* Cs2RbNpO5 (Immm): r2SCAN shifted to the HSE06 gap + spin-orbit coupling refractive index extrapolated to infinite wavelength 1.86, high-frequency relative permittivity 3.47, RI at 589 nm 1.92, birefringence in the long-wavelength limit 0.031, birefringence at 589 nm 0.034, direct absorption onset at α = 1 μm⁻¹ 2.84 eV
* SrThF6 (Fm-3m): r2SCAN shifted to the HSE06 gap refractive index extrapolated to infinite wavelength 1.35, high-frequency relative permittivity 1.82, RI at 589 nm 1.35, Vd 84, direct absorption onset at α = 1 μm⁻¹ 9.41 eV, computed E_onset − Eg 0.72 eV
* Y6Ge3S14 (P3): r2SCAN shifted to the HSE06 gap refractive index extrapolated to infinite wavelength 2.70, high-frequency relative permittivity 7.30, RI at 589 nm 3.01, birefringence in the long-wavelength limit 0.042, birefringence at 589 nm 0.055, direct absorption onset at α = 1 μm⁻¹ 2.13 eV
* MgPd3O6 (Cmmm): r2SCAN shifted to the HSE06 gap refractive index extrapolated to infinite wavelength 3.22, high-frequency relative permittivity 10.3, RI at 589 nm 3.49, birefringence in the long-wavelength limit 0.299, birefringence at 589 nm 0.339, direct absorption onset at α = 1 μm⁻¹ 1.43 eV
* BaSrInSbO6 (F-43m): r2SCAN shifted to the HSE06 gap refractive index extrapolated to infinite wavelength 1.94, high-frequency relative permittivity 3.76, RI at 589 nm 1.98, Vd 31, direct absorption onset at α = 1 μm⁻¹ 3.56 eV, computed E_onset − Eg 0.67 eV
* cubic PbZrO3 (Pm-3m): r2SCAN shifted to the HSE06 gap refractive index extrapolated to infinite wavelength 2.40, high-frequency relative permittivity 5.77, RI at 589 nm 2.51, Vd 18, direct absorption onset at α = 1 μm⁻¹ 3.50 eV, computed E_onset − Eg 0.01 eV [experiment: PbZrO3 (Pbam): refractive index 2.18 (at 589 nm, middle principal value), electronic permittivity 4.8]
* C10H18N8S2 (C2/c): r2SCAN+rVV10 shifted to the HSE06 gap refractive index extrapolated to infinite wavelength 1.71, high-frequency relative permittivity 2.94, RI at 589 nm 1.74, birefringence in the long-wavelength limit 0.180, birefringence at 589 nm 0.199, Vd 38
* IrTe6Br3 (R-3c): r2SCAN+rVV10 shifted to the HSE06 gap refractive index extrapolated to infinite wavelength 3.35, high-frequency relative permittivity 11.2, RI at 589 nm 4.46, birefringence in the long-wavelength limit 0.315, birefringence at 589 nm 0.305, direct absorption onset at α = 1 μm⁻¹ 1.81 eV
* MnAlSi (I4mm): r2SCAN shifted to the HSE06 gap refractive index extrapolated to infinite wavelength 3.85, high-frequency relative permittivity 14.8, RI at 589 nm 4.30, birefringence in the long-wavelength limit 0.050, birefringence at 589 nm 0.079, direct absorption onset at α = 1 μm⁻¹ 2.40 eV
* CsNa2NpO5 (Immm): r2SCAN shifted to the HSE06 gap + spin-orbit coupling refractive index extrapolated to infinite wavelength 1.90, high-frequency relative permittivity 3.60, RI at 589 nm 1.96, birefringence in the long-wavelength limit 0.042, birefringence at 589 nm 0.018, direct absorption onset at α = 1 μm⁻¹ 2.88 eV
* TlAgPb2Cl6 (R3): r2SCAN+rVV10 shifted to the HSE06 gap refractive index extrapolated to infinite wavelength 2.02, high-frequency relative permittivity 4.09, RI at 589 nm 2.10, birefringence in the long-wavelength limit 0.039, birefringence at 589 nm 0.044, Vd 19
* RbK2GeF8 (P2/m): r2SCAN shifted to the HSE06 gap refractive index extrapolated to infinite wavelength 1.43, high-frequency relative permittivity 2.05, RI at 589 nm 1.44, birefringence in the long-wavelength limit 0.125, birefringence at 589 nm 0.150, Vd 42
* BaSr(SeO3)2 (R-3): r2SCAN shifted to the HSE06 gap refractive index extrapolated to infinite wavelength 1.77, high-frequency relative permittivity 3.15, RI at 589 nm 1.80, birefringence in the long-wavelength limit 0.136, birefringence at 589 nm 0.145, Vd 40
* scandium sesquitelluride (P-1): r2SCAN+rVV10 shifted to the HSE06 gap refractive index extrapolated to infinite wavelength 3.28, high-frequency relative permittivity 10.7, RI at 589 nm 4.21, birefringence in the long-wavelength limit 0.060, birefringence at 589 nm 0.591, direct absorption onset at α = 1 μm⁻¹ 1.39 eV
* Ba2NdPaAs4 (P2/m): r2SCAN+rVV10 shifted to the HSE06 gap refractive index extrapolated to infinite wavelength 3.64, high-frequency relative permittivity 13.2, RI at 589 nm 3.36, birefringence in the long-wavelength limit 0.243, birefringence at 589 nm 0.300, direct absorption onset at α = 1 μm⁻¹ 0.64 eV
* RbK2Tl3I6 (C2/m): r2SCAN shifted to the HSE06 gap + spin-orbit coupling refractive index extrapolated to infinite wavelength 2.03, high-frequency relative permittivity 4.13, RI at 589 nm 2.14, birefringence in the long-wavelength limit 0.010, birefringence at 589 nm 0.017, Vd 13
* Sr2ZnPdO5 (Cmc2_1): r2SCAN shifted to the HSE06 gap refractive index extrapolated to infinite wavelength 2.28, high-frequency relative permittivity 5.21, RI at 589 nm 2.46, birefringence in the long-wavelength limit 0.285, birefringence at 589 nm 0.365, direct absorption onset at α = 1 μm⁻¹ 2.51 eV
* Li2TlTmCl6 (R-3): r2SCAN+rVV10 shifted to the HSE06 gap refractive index extrapolated to infinite wavelength 1.73, high-frequency relative permittivity 3.01, RI at 589 nm 1.76, birefringence in the long-wavelength limit 0.033, birefringence at 589 nm 0.038, Vd 34
* K2HgGeSe4 (I-42m): r2SCAN+rVV10 shifted to the HSE06 gap refractive index extrapolated to infinite wavelength 2.43, high-frequency relative permittivity 5.92, RI at 589 nm 2.65, birefringence in the long-wavelength limit 0.293, birefringence at 589 nm 0.346, direct absorption onset at α = 1 μm⁻¹ 2.78 eV
* SmSBr (Pmmn): r2SCAN+rVV10 shifted to the HSE06 gap refractive index extrapolated to infinite wavelength 2.14, high-frequency relative permittivity 4.57, RI at 589 nm 2.23, birefringence in the long-wavelength limit 0.127, birefringence at 589 nm 0.167, Vd 17
* Sr2LaF8 (Immm): r2SCAN shifted to the HSE06 gap refractive index extrapolated to infinite wavelength 1.76, high-frequency relative permittivity 3.11, RI at 589 nm 2.04, birefringence in the long-wavelength limit 0.509, birefringence at 589 nm 1.070, direct absorption onset at α = 1 μm⁻¹ 2.53 eV
* In2Sn3Br8 (C2/m): r2SCAN+rVV10 shifted to the HSE06 gap refractive index extrapolated to infinite wavelength 2.35, high-frequency relative permittivity 5.51, RI at 589 nm 2.61, birefringence in the long-wavelength limit 0.164, birefringence at 589 nm 0.246, direct absorption onset at α = 1 μm⁻¹ 2.30 eV
* Mg2Cr2O7 (P-1): r2SCAN+U shifted to the HSE06 gap refractive index extrapolated to infinite wavelength 2.16, high-frequency relative permittivity 4.66, RI at 589 nm 2.31, birefringence in the long-wavelength limit 0.109, birefringence at 589 nm 0.399, direct absorption onset at α = 1 μm⁻¹ 1.85 eV
* Ba2InAlO5 (Imma): r2SCAN shifted to the HSE06 gap refractive index extrapolated to infinite wavelength 1.90, high-frequency relative permittivity 3.60, RI at 589 nm 1.93, birefringence in the long-wavelength limit 0.030, birefringence at 589 nm 0.032, Vd 35
* C12H16Cl4CuN2 (C2/c): r2SCAN+rVV10 shifted to the HSE06 gap refractive index extrapolated to infinite wavelength 1.71, high-frequency relative permittivity 2.92, RI at 589 nm 1.74, birefringence in the long-wavelength limit 0.203, birefringence at 589 nm 0.216, Vd 22
* BaNd2PtO5 (P4/mbm): r2SCAN shifted to the HSE06 gap refractive index extrapolated to infinite wavelength 2.22, high-frequency relative permittivity 4.92, RI at 589 nm 2.28, birefringence in the long-wavelength limit 0.034, birefringence at 589 nm 0.042, Vd 25
* Cu2Ta4O11 (C2/c): r2SCAN shifted to the HSE06 gap refractive index extrapolated to infinite wavelength 2.27, high-frequency relative permittivity 5.15, RI at 589 nm 2.39, birefringence in the long-wavelength limit 0.098, birefringence at 589 nm 0.156, direct absorption onset at α = 1 μm⁻¹ 2.81 eV
* Rb2FeSnBr6 (Immm): r2SCAN+U+rVV10 shifted to the HSE06 gap refractive index extrapolated to infinite wavelength 2.05, high-frequency relative permittivity 4.22, RI at 589 nm 2.21, direct absorption onset at α = 1 μm⁻¹ 2.73 eV, computed E_onset − Eg 0.14 eV, direct absorption onset at α = 10 μm⁻¹ 2.94 eV
* C11H17CoNO7S2 (C2/c): r2SCAN+rVV10 shifted to the HSE06 gap refractive index extrapolated to infinite wavelength 1.67, high-frequency relative permittivity 2.79, RI at 589 nm 1.70, birefringence in the long-wavelength limit 0.201, birefringence at 589 nm 0.234, Vd 28
* K2BiPaO6 (Fm-3m): r2SCAN shifted to the HSE06 gap + spin-orbit coupling refractive index extrapolated to infinite wavelength 2.08, high-frequency relative permittivity 4.31, RI at 589 nm 2.17, Vd 13, direct absorption onset at α = 1 μm⁻¹ 3.38 eV, computed E_onset − Eg 0.52 eV
* C4H6MnO5 (Pna21): r2SCAN+U+rVV10 shifted to the HSE06 gap refractive index extrapolated to infinite wavelength 1.58, high-frequency relative permittivity 2.51, RI at 589 nm 1.60, birefringence in the long-wavelength limit 0.039, birefringence at 589 nm 0.040, Vd 54
* Cs2Rb3KF6 (C2/m): r2SCAN shifted to the HSE06 gap refractive index extrapolated to infinite wavelength 1.46, high-frequency relative permittivity 2.14, RI at 589 nm 1.47, birefringence in the long-wavelength limit 0.001, birefringence at 589 nm 0.001, Vd 85